Computed values

Crystal  System  Functional  Remark  Transition level above valence band of monoclinic ZrO2 (+1/0) [eV]  Transition level above valence band of monoclinic ZrO2 (0/-1) [eV]
H_i near the m-ZrO2(001)/a-SiO2 interface  4.7 Å from interface 1 on the monoclinic ZrO2 side, bound to 1 O in charge state +1 and 3 Zr in charge state -1  r2SCAN  one site in one model; a metastable level in HSE06; the H stays a proton, with its electrons on the stack's own atoms; the same calculation in HSE06 missed its lab check  4.11  2.30